Calculated properties

Crystal & Space group & Theory & Elastic Debye temperature [K] \\
\hline
Ti₅NbCo₆ & Immm & PBEsol & 393.0 \\
ScRu₂CP & Cmcm & PET-OMat-S (machine-learned potential) & 406.2 \\